Simulation summary

We ran HSE06 ΔSCF on r2SCAN+rVV10 geometries on a surface Ga atom (bonded to 5 O, and to O of the adsorbate; 1.8 Å below the adsorbate-free surface's top heavy atom) beside the adsorbed product of the step O-GaEt2* + H2O → O-GaEt(OH)* + C2H6 (earlier: GaEt3 binds at O-H and loses Et as C2H6) on hydroxylated (010) surface of β-Ga2O3 with OH densities of 5.8 nm⁻² (terminal) and 5.8 nm⁻² (bridging) (surface coverage 0.73 nm⁻²) (remark: its lab check passed, but had no case like this; the product may have lower forms) and found that its Ga 2p3/2 CLS relative to the substrate component is -0.20 eV.